Relaxed structures from a DFT study of Au on Al's site in YAl3N4 (Cm)

They can include metastable forms and reference structures, such as a clean host or a free molecule. Learned potentials proposed many of the starting structures, and made any amorphous part.

A periodic cell (26 Al, 1 Au, 36 N and 9 Y atoms), relaxed in DD-RSH-CAM with forces of up to 0.19 eV/Å left:
72
Lattice="0 -9.8123 0 9.1326 0 5.0285 -8.6343 -4.9061 5.0669" pbc="T T T"
Y 0.006 -9.816 0.012
N 0.163 -8.117 1.273
N 0.138 -4.908 1.322
N 0.164 -1.699 1.274
Al 1.852 -8.121 2.037
Al 1.853 -1.691 2.038
Al 1.84 -4.906 2.076
Al -1.326 -8.088 2.351
Al -1.349 -4.907 2.427
Al -1.324 -1.724 2.353
N -1.21 -9.812 3.148
N 4.683 -8.168 3.433
N -1.256 -6.527 3.436
N 4.703 -4.905 3.443
N -1.254 -3.286 3.435
N 4.685 -1.64 3.433
N 1.322 -7.918 3.874
N 1.269 -4.904 3.949
N 1.319 -1.887 3.876
N -4.539 -9.813 3.991
N 7.202 -9.811 3.971
N 7.174 -6.559 3.971
N -4.608 -6.528 3.977
N -4.607 -3.285 3.977
N 7.175 -3.253 3.973
Al -5.464 -11.448 4.496
Au 0.417 -9.811 4.47
Al -5.466 -8.177 4.498
Al 6.294 -8.181 4.46
Al 0.355 -6.47 4.467
Al -5.513 -4.907 4.484
Al 6.305 -4.906 4.467
Al 0.356 -3.341 4.468
Al 6.297 -1.63 4.458
Y 3.182 -11.452 5.044
Y -2.564 -9.816 4.987
Y 3.18 -8.181 5.044
Y 3.192 -4.909 5.023
Y -2.707 -13.083 5.076
Y -2.709 -6.538 5.079
N -2.55 -11.409 6.379
N 3.372 -9.816 6.393
N -2.552 -8.217 6.38
N 3.361 -6.54 6.37
N -2.575 -4.905 6.418
N 3.364 -3.28 6.371
N -5.788 -11.427 6.51
N -5.789 -8.197 6.51
N 6.016 -8.166 6.498
N 0.094 -6.535 6.545
N -5.841 -4.906 6.535
N 6.018 -4.908 6.496
N 0.094 -3.277 6.546
N 6.022 -1.649 6.497
N 0.139 -9.81 6.868
Al 5.073 -9.812 7.122
Al 5.054 -6.53 7.13
Al 5.056 -3.285 7.13
Al -0.869 -11.448 7.188
Al -0.869 -8.175 7.187
Al -0.873 -4.906 7.173
Al -4.03 -11.427 7.505
Al -4.03 -8.195 7.506
Al 1.909 -6.541 7.512
Al -4.064 -4.905 7.52
Al 1.91 -3.273 7.512
Al 1.94 -9.814 7.567
N 2.082 -11.465 8.511
N 2.081 -8.163 8.511
N 2.006 -4.907 8.499
Y 0.511 -11.413 10.026
Y 0.512 -8.213 10.026

A periodic cell (26 Al, 1 Au, 36 N and 9 Y atoms), relaxed in DD-RSH-CAM with forces of up to 0.12 eV/Å left:
72
Lattice="0 -9.8123 0 9.1326 0 5.0285 -8.6343 -4.9061 5.0669" pbc="T T T"
N 0.16 -8.142 1.293
N 0.149 -4.908 1.324
N 0.162 -1.673 1.292
Al 1.879 -8.135 1.993
Al 1.879 -1.676 1.994
Al 1.854 -4.905 2.067
Al -1.338 -8.138 2.377
Al -1.343 -4.909 2.425
Al -1.336 -1.68 2.376
N -1.318 -9.816 3.209
N 4.688 -8.18 3.432
N -1.235 -6.535 3.427
N 4.703 -4.908 3.441
N -1.234 -3.282 3.427
N 4.691 -1.635 3.431
N 1.409 -7.882 3.82
N 1.406 -1.918 3.824
N 1.276 -4.902 3.939
N -4.596 -9.812 3.969
N 7.176 -6.556 3.97
N -4.6 -6.53 3.963
N -4.6 -3.279 3.963
N 7.177 -3.254 3.972
Al -5.477 -11.455 4.485
Al -5.475 -8.168 4.485
Al 6.301 -8.179 4.459
Al 0.363 -6.47 4.454
Al -5.504 -4.905 4.465
Al 6.304 -4.905 4.471
Al 0.363 -3.337 4.455
Al 6.302 -1.63 4.459
Au 0.208 -9.812 4.716
Y -2.661 -9.81 5.009
Y 3.199 -4.907 5.026
Y -2.694 -13.078 5.067
Y 3.206 -11.435 5.059
Y 3.204 -8.198 5.062
Y -2.695 -6.549 5.067
N -2.551 -11.421 6.391
N 3.384 -9.817 6.413
N -2.553 -8.204 6.393
N 3.357 -6.543 6.369
N -2.568 -4.906 6.399
N 3.358 -3.274 6.37
N -5.78 -11.428 6.497
N -5.782 -8.195 6.496
N 6.011 -8.159 6.476
N 0.103 -6.536 6.522
N -5.819 -4.905 6.501
N 6.019 -4.907 6.497
N 0.103 -3.274 6.523
N 6.013 -1.653 6.476
N 0.155 -9.81 6.918
Al 5.1 -9.811 7.126
Al 5.059 -6.535 7.117
Al 5.059 -3.278 7.117
Al -0.876 -11.452 7.193
Al -0.876 -8.17 7.193
Al -0.87 -4.905 7.153
Al -4.027 -11.44 7.512
Al -4.029 -8.188 7.512
Al 1.902 -6.539 7.506
Al -4.048 -4.908 7.511
Al 1.902 -3.279 7.506
Al 1.964 -9.815 7.595
N 2.064 -11.481 8.517
N 2.066 -8.149 8.518
N 2.009 -4.909 8.489
N -1.432 -4.904 9.017
Y 0.5 -11.429 10.046
Y 0.502 -8.199 10.047
Y 0.499 -4.908 10.093

A periodic cell (26 Al, 1 Au, 36 N and 9 Y atoms, charge +2), relaxed in DD-RSH-CAM with forces of up to 0.13 eV/Å left:
72
Lattice="0 -9.8123 0 9.1326 0 5.0285 -8.6343 -4.9061 5.0669" pbc="T T T"
Y -0.037 -0.032 0.038
N 0.169 -8.141 1.234
N 0.141 -4.866 1.259
N 0.348 -1.656 1.5
Al 2.143 -1.619 1.633
Al 1.895 -8.126 1.953
Al 1.85 -4.898 2.003
Al -1.347 -8.107 2.315
Al -1.348 -4.911 2.364
Al -1.274 -1.694 2.444
N -1.507 -9.782 3.173
N 4.69 -8.193 3.413
N -1.177 -6.517 3.369
N 4.705 -4.946 3.388
N -1.191 -3.306 3.49
N 4.511 -1.664 3.478
N -4.711 -9.819 3.846
N 1.493 -7.958 3.756
N -4.658 -3.287 3.847
N -4.572 -6.524 3.932
N 1.322 -4.899 3.911
N 7.155 -3.258 3.945
N 7.161 -0.051 3.963
Al 6.292 -8.185 4.441
Al 0.437 -6.563 4.356
Al -5.508 -4.908 4.356
Al 6.307 -4.932 4.412
Al -5.492 -11.503 4.487
Au 0.194 -9.518 4.469
Al -5.445 -8.143 4.451
Al 6.205 -1.664 4.49
Al 0.156 -3.722 4.653
Y -2.777 -9.855 5.004
Y -2.647 -6.579 5.015
Y 3.25 -4.925 5.011
Y -2.82 -3.367 5.006
Y 2.828 -11.374 5.061
Y 3.231 -8.242 5.061
N -2.669 -11.535 6.304
N 1.089 -9.967 6.316
N 3.73 -9.963 6.263
N 3.325 -3.21 6.274
N -5.8 -11.421 6.447
N -5.729 -8.206 6.444
N -2.606 -8.217 6.361
N 6.065 -8.109 6.412
N 3.355 -6.56 6.365
N -2.557 -4.969 6.395
N -5.723 -4.858 6.391
N 6.01 -4.905 6.442
N 0.088 -6.599 6.496
N 0.083 -3.341 6.513
N 6.182 -1.736 6.469
N -0.173 -9.94 6.691
Al 5.056 -3.243 7.022
Al -1.041 -11.635 7.122
Al 5.37 -9.85 7.052
Al 5.072 -6.539 7.074
Al -0.974 -8.13 7.189
Al -0.899 -5.011 7.194
Al -4.085 -11.483 7.486
Al -4.041 -8.201 7.522
Al 1.88 -6.578 7.468
Al -4.021 -4.927 7.531
Al 1.941 -3.294 7.514
Al 2.558 -9.815 7.679
N 2.096 -11.476 8.467
N 2.08 -8.172 8.518
N 1.955 -4.938 8.48
N -1.449 -11.488 8.958
Y 0.52 -11.411 9.971
Y 0.499 -8.126 10.056

A periodic cell (26 Al, 1 Au, 36 N and 9 Y atoms, charge +1, net moment 3 μB), relaxed in DD-RSH-CAM with forces of up to 0.16 eV/Å left:
72
Lattice="0 -9.8123 0 9.1326 0 5.0285 -8.6343 -4.9061 5.0669" pbc="T T T"
N 0.143 -8.149 1.322
N 0.128 -4.91 1.317
N 0.147 -1.67 1.315
Al 1.893 -8.134 1.995
Al 1.895 -1.681 1.99
Al 1.838 -4.907 2.06
Al -1.367 -1.76 2.35
Al -1.375 -8.053 2.353
Al -1.357 -4.907 2.425
N -1.124 -9.811 3.14
N 4.691 -8.172 3.423
N -1.246 -6.531 3.447
N 4.706 -4.907 3.441
N -1.245 -3.282 3.445
N 4.693 -1.644 3.423
N 1.411 -7.897 3.82
N 1.414 -1.918 3.817
N 1.27 -4.904 3.939
N -4.546 -9.812 3.975
N 7.182 -6.559 3.975
N -4.611 -6.526 3.968
N -4.612 -3.283 3.967
N 7.183 -3.252 3.978
Al 6.301 -8.179 4.447
Al 6.302 -1.633 4.448
Al -5.468 -11.449 4.486
Al -5.466 -8.175 4.486
Al 0.359 -6.471 4.471
Al -5.517 -4.905 4.462
Al 6.305 -4.906 4.474
Al 0.358 -3.34 4.47
Au 0.262 -9.794 4.759
Y -2.586 -9.813 4.974
Y 3.199 -4.907 5.026
Y -2.712 -13.08 5.079
Y 3.215 -11.436 5.055
Y 3.217 -8.188 5.057
Y -2.713 -6.546 5.081
N -2.565 -11.391 6.37
N 3.375 -9.815 6.404
N -2.565 -8.238 6.371
N 3.354 -6.539 6.372
N -2.567 -4.907 6.411
N 3.354 -3.272 6.371
N -5.793 -11.427 6.492
N -5.793 -8.2 6.491
N 6.01 -8.161 6.493
N 0.092 -6.546 6.524
N -5.831 -4.906 6.502
N 6.015 -4.906 6.502
N 0.093 -3.266 6.523
N 6.013 -1.649 6.495
N 0.131 -9.812 6.917
Al 5.073 -9.812 7.126
Al 5.047 -6.523 7.131
Al 5.047 -3.288 7.13
Al -0.888 -11.45 7.197
Al -0.889 -8.174 7.199
Al -0.866 -4.905 7.158
Al -4.036 -11.424 7.504
Al -4.036 -8.204 7.503
Al 1.9 -6.544 7.507
Al -4.05 -4.908 7.514
Al 1.9 -3.27 7.507
Al 1.948 -9.815 7.584
N 2.072 -11.466 8.515
N 2.074 -8.162 8.513
N 1.994 -4.907 8.488
N -1.431 -4.905 9.026
Y 0.514 -11.439 10.042
Y 0.517 -8.194 10.041
Y 0.499 -4.908 10.09

A periodic cell (27 Al, 36 N and 9 Y atoms), relaxed in DD-RSH-CAM with forces of up to 0.15 eV/Å left:
72
Lattice="0 -9.8123 0 9.1326 0 5.0285 -8.6343 -4.9061 5.0669" pbc="T T T"
Y 0.021 -0.013 0.019
N 0.173 -8.157 1.313
N 0.163 -4.92 1.305
N 0.172 -1.68 1.31
Al 1.843 -8.194 2.112
Al 1.844 -4.916 2.104
Al 1.842 -1.641 2.114
Al -1.295 -8.158 2.432
Al -1.299 -4.918 2.44
Al -1.294 -1.68 2.432
N -1.284 -9.825 3.341
N -1.177 -6.541 3.439
N -1.177 -3.296 3.44
N 4.684 -8.196 3.497
N 4.703 -4.919 3.457
N 4.683 -1.644 3.497
N 1.264 -11.441 3.963
N -4.7 -9.825 3.987
N 1.263 -8.206 3.96
N -4.573 -6.516 4.006
N 1.309 -4.918 3.97
N -4.572 -3.318 4.006
Al 0.303 -9.824 4.446
Al 6.324 -4.917 4.443
Al 6.325 -8.176 4.458
Al 0.415 -6.557 4.471
Al -5.496 -4.918 4.512
Al 0.415 -3.277 4.476
Al 6.324 -1.658 4.458
Al -5.439 -11.568 4.652
Al -5.437 -8.082 4.65
Y 3.173 -11.44 5.088
Y -2.648 -9.825 5.099
Y 3.174 -8.209 5.088
Y -2.652 -6.514 5.064
Y 3.229 -4.922 5.071
Y -2.653 -3.326 5.064
N -0.3 -9.829 6.257
N -2.679 -11.512 6.383
N 3.574 -9.827 6.394
N -2.675 -8.139 6.385
N 3.382 -6.566 6.405
N 3.383 -3.275 6.405
N 6.099 -8.149 6.498
N 0.11 -6.571 6.54
N -2.557 -4.919 6.457
N 6.042 -4.918 6.507
N 0.107 -3.265 6.536
N 6.098 -1.688 6.498
N -5.815 -11.473 6.596
N -5.813 -8.175 6.595
N -5.816 -4.918 6.552
Al -0.934 -11.428 7.084
Al 5.284 -9.825 7.085
Al -0.933 -8.222 7.085
Al 5.092 -6.551 7.14
Al 5.092 -3.287 7.14
Al -0.846 -4.919 7.178
Al 1.919 -6.566 7.53
Al 1.921 -3.275 7.532
Al -4.07 -11.478 7.56
Al -4.068 -8.173 7.557
Al -4.04 -4.92 7.556
Al 2.719 -9.826 7.964
N 2.023 -4.92 8.507
N 2.146 -11.491 8.576
N 2.147 -8.161 8.577
N -1.426 -11.449 8.978
N -1.428 -8.197 8.979
N -1.413 -4.917 9.041
Y 0.518 -11.451 10.04
Y 0.517 -8.2 10.041

A periodic cell (26 Al, 1 Au, 36 N and 9 Y atoms, charge +4), relaxed in HSE06 with forces of up to 0.72 eV/Å left:
72
Lattice="0 -9.8123 0 9.1326 0 5.0285 -8.6343 -4.9061 5.0669" pbc="T T T"
Y -0.035 -9.852 0.08
N 0.185 -8.14 1.29
N 0.142 -4.872 1.256
N 0.333 -1.687 1.515
Al 2.132 -1.603 1.666
Al 1.954 -8.106 1.97
Al 1.847 -4.886 2.011
Al -1.416 -8.095 2.275
Al -1.357 -4.932 2.355
Al -1.332 -1.773 2.405
N -1.618 -9.857 3.063
N 4.752 -8.163 3.378
N -1.185 -6.552 3.365
N 4.728 -4.924 3.382
N -1.227 -3.344 3.484
N 4.507 -1.636 3.473
Au 0.312 -9.53 3.826
N 1.603 -7.934 3.82
N -4.683 -3.311 3.828
N -4.695 -9.832 3.886
N -4.572 -6.517 3.943
N 1.302 -4.909 3.906
N 7.154 -3.229 3.982
N 7.172 -0.059 3.976
Al 0.445 -6.58 4.347
Al -5.524 -4.918 4.376
Al 6.309 -4.921 4.436
Al -5.479 -11.554 4.534
Al 6.298 -8.216 4.484
Al -5.429 -8.108 4.499
Al 6.173 -1.657 4.517
Al 0.13 -3.739 4.648
Y 2.814 -11.395 4.981
Y -2.72 -9.813 4.977
Y -2.649 -6.52 4.999
Y 3.237 -4.935 4.984
Y -2.848 -3.333 4.98
Y 3.355 -8.217 5.077
N 0.663 -10.195 6.184
N 3.293 -3.211 6.232
N -2.591 -11.473 6.292
N 3.617 -9.986 6.28
N -2.593 -8.17 6.355
N 5.994 -8.134 6.405
N 3.352 -6.536 6.376
N -2.505 -4.909 6.395
N 6.007 -4.917 6.44
N -5.707 -4.846 6.396
N 6.115 -1.771 6.445
N -5.77 -11.409 6.45
N -5.731 -8.195 6.459
N 0.103 -6.573 6.528
N 0.099 -3.36 6.534
N 0.047 -9.561 6.843
Al 5.018 -3.27 6.993
Al 5.36 -9.896 7.054
Al 5.055 -6.519 7.087
Al -0.848 -5.005 7.209
Al -1.194 -11.996 7.268
Al -1.089 -7.846 7.28
Al -4.059 -11.438 7.475
Al -4.049 -8.188 7.523
Al 1.899 -6.576 7.486
Al -3.998 -4.904 7.516
Al 1.982 -3.308 7.534
Al 2.774 -9.855 7.876
N 2.107 -11.481 8.479
N 2.108 -8.212 8.493
N 1.938 -4.947 8.504
N -1.434 -11.507 9.009
Y 0.548 -11.427 9.997
Y 0.529 -8.136 10.047
